Calculated properties

formula; space group; method; volume [Å³/atom]
InAgNi; P6₃/mmc; RPBE; 18